DFT results

Al1 Nb1 Ta1 in Imma, no. 74 | r2SCAN+SOC | density of states within about 0.2 eV of the Fermi energy 0.662 states/eV per atom
C1 Fe2 Si2 Y2 in C2/m, no. 12 | LDA | density of states within about 0.2 eV of the Fermi energy 0.465 states/eV per atom
Ag3 Pd1 Zn4 in P4/mmm, no. 123 | r2SCAN | density of states within about 0.2 eV of the Fermi energy 0.274 states/eV per atom
Ni1 Sb1 Te1 in P3m1, no. 156 | optB88-vdW | density of states within about 0.2 eV of the Fermi energy 0.449 states/eV per atom | mean carrier speed at the Fermi energy 6.949 10⁵ m/s
Ag3 Cu1 Ni1 in Cm, no. 8, pressure: 4 GPa | r2SCAN+rVV10 | density of states within about 0.2 eV of the Fermi energy 0.398 states/eV per atom
BaGaGe in P-6m2 | SCAN | density of states within about 0.2 eV of the Fermi energy 0.444 states/eV per atom | mean carrier speed at the Fermi energy 5.894 10⁵ m/s
B5 N4 Sb1 in Imm2, no. 44 | r2SCAN | density of states within about 0.2 eV of the Fermi energy 0.163 states/eV per atom
B1 V1 in I4$_1$/amd, no. 141 | HISS | density of states within about 0.2 eV of the Fermi energy 0.237 states/eV per atom